Q: What does HSE give for orthorhombic PZO in Amm2?
A: The ε_∞ is 5.16, the optical refractive index is 2.27, the refractive index anisotropy (Δn) is 0.074, the below-bandgap Fresnel reflectance is 0.151 and the electronic dipole polarizability is 10.2 Å³ per formula unit.
When PbZrO3 (Pbam) is measured, the electronic permittivity is 4.8 and the refractive index is 2.18 (at 589 nm, middle principal value).